Calculated properties

Task: estimate the r2SCAN result for the neutral Ca vacancy (7-fold site) in Ca4Cu [P-1, #2] (cell size N_atoms = 30).
Answer: N(E) within ~0.4 eV of E_F 0.881 states/eV per atom

Task: estimate the PET-OMat-S (machine-learned potential) result for the neutral Pt vacancy (site 3 of 3) in Sr2Pt4AlSi3 [P-4m2, #115] (30-atom simulation cell, with respect to the elemental phases).
Answer: formation enthalpy 2.62 eV

Task: estimate the r2SCAN result for Ba2RhNi2 [R-3m, #166].
Answer: mean atomic volume 29.4 A^3/atom

Task: estimate the PBEsol result for Ag substituting for Au in YAu4 [C2/m] (1 in 24).
Answer: ΔE_sub 0.28 eV